DFT results

Compound; System; Theory; Remark; Hf 4f7/2 BE shift from the substrate signal [eV]; Initial-state component of the Hf 4f7/2 binding energy shift with respect to the substrate line [eV]; Final-state contribution to the Hf 4f7/2 core-level shift relative to the substrate peak [eV]
hydroxylated (-111) face of monoclinic-phase HfO2 bearing 2.3 terminal and 2.3 bridging OH groups per square nanometer; "surface Hf atom (bonded to 6 O, and to O of the adsorbate; 1.8 Å below the adsorbate-free surface's top heavy atom) beside intact adsorbed MeOH, coverage = 0.76/nm2"; r²SCAN ΔSCF on r²SCAN+rVV10 geometries; "its lab check passed, but had no case like this; less sure for a transition metal in a compound"; 0.17; 0.09; 0.08